Computed values

crystal	space group	theory	result
Sc<sub>2</sub>VRu<sub>3</sub>	Cmmm, No. 65	DFT-r2SCAN	(ρλ)_max (worst transport axis) 16.8 ×10⁻¹⁶ Ω m²
VFe<sub>2</sub>Pd<sub>8</sub>	C2/m, No. 12	DFT-r2SCAN	occupation n_3d per V atom 3.7; DOS-weighted average of E − E<sub>F</sub> over occupied V 3d states -1.84 eV; occupation n_3d per Fe atom 6.4; DOS-weighted average of E − E<sub>F</sub> over occupied Fe 3d states -3.87 eV; occupation n_4d per Pd atom 9.3; DOS-weighted average of E − E<sub>F</sub> over occupied Pd 4d states -3.07 eV